1. AgHg2NpO6 (silver mercury neptunium oxide) (space group #2): r2SCAN+rVV10 number of 4d electrons per silver atom in filled states 9.7, band center ε_4d − E_VBM of occupied Ag states -2.40 eV, number of 5d electrons per mercury atom in filled states 9.7, band center ε_5d − E_VBM of occupied Hg states -6.46 eV, number of 6d electrons per neptunium atom in filled states 1.8, band center ε_6d − E_VBM of occupied Np states -4.75 eV
2. Zr-Ga compound Zr5Ga (space group #65): r²SCAN volume per atom 21.5 A^3/atom
3. Ta2FeB2 (tantalum iron boride) (space group #71): r²SCAN unsigned on-site spin magnetic moment (Fe, w/ SOC) 1.98 μ_B, net μ_spin (SOC) 2.03 μB per formula unit
4. CsSrVF6 (cesium strontium vanadium fluoride) (space group #74): r2SCAN+U c-axis hole mass mh,c 41 m_e
5. AgUF6 (silver uranium fluoride) (space group #148): r2SCAN+U ab-plane hole mass 23 m_e, c-axis hole mass mh,c 6.3 m_e
6. Li3Ca3Bi2Sb (lithium calcium bismuth antimonide) (space group #189): r2SCAN+rVV10 principal component of the electric field gradient at the lithium site 0.028 ×10²¹ V/m², ηQ(Li) 0.83, absolute value of the nuclear quadrupole coupling constant of lithium 0.027 MHz, highest NQR transition frequency for Li 0.015 MHz, principal component of the electric field gradient at the calcium site 1.72 ×10²¹ V/m², ηQ(Ca) 0.14
7. Pt-Ag-Au compound PtAg4Au3 (space group #12): r²SCAN formation energy per atom -0.05 eV atom⁻¹
8. Nb5W (space group Cmmm): r²SCAN Fermi-level density of states g(EF) in the presence of SOC 1.17 per eV per atom, atomisation energy per atom including spin-orbit effects 6.56 eV atom⁻¹
9. Pd-Pt-Sn compound Pd2Pt4Sn (space group #1): r²SCAN ⟨V_Bader⟩(Pd) 14.7 Å³, ⟨V_Bader⟩(Pt) 16.8 Å³, ⟨V_Bader⟩(Sn) 13.7 Å³
10. KMnS2 (space group C2/c): r²SCAN electron DOS effective mass 2.4 m_e, effective density of states at the conduction band edge at room temperature 9.5e+19 cm⁻³, energy separation to the next conduction band of the same spin 1.62 eV, effective mass of a hole (m*h) 2.4 m_e, density-of-states mass md* for holes 7.9 m_e, valence band effective density of states Nv at room temperature 5.5e+20 cm⁻³
11. La-Cu-Ag-Sn compound La2Cu3AgSn4 (space group #115): r²SCAN nearest-neighbour bond length d(Cu–Sn) 2.54 angstrom, nearest-neighbour bond length d(Ag–Sn) 2.70 angstrom, nearest-neighbour bond length d(La–Sn) 3.43 angstrom
12. Y-Ni-Pt-Al compound Y2NiPt3Al4 (space group #115): r²SCAN number of 4d electrons per yttrium atom in filled states 1.9, occupied Y 4d band center relative to the Fermi level -2.63 eV, number of 3d electrons per nickel atom in filled states 8.9, occupied Ni 3d band center relative to the Fermi level -2.05 eV, number of 5d electrons per platinum atom in filled states 9.0, occupied Pt 5d band center relative to the Fermi level -4.09 eV